compound	system	method	remark	initial-state chemical shift of the O 1s binding energy from its mean in the defect-free film [eV]	initial-state O 1s core-level binding energy shift relative to the same atom in the defect-free structure [eV]
amorphous InGaZnO4 cooled from the melt at 270 K/ps	O atom (bonded to 2 In and 1 Zn; 3.26 Å from the defect) at an O vacancy holding one H (charge +1; as H on metal; the missing O was bonded to 1 In and 3 Zn; nearest metals Zn at 1.9 Å, Zn at 1.9 Å, Zn at 2.3 Å, In at 2.4 Å and Ga at 3.6 Å)	DFT-r2SCAN	not checked against measurements; a learned potential made the glass; without the cell's charged background, about 0.2 eV higher per unit of positive charge; with the core hole its sign may differ	-0.23	0.11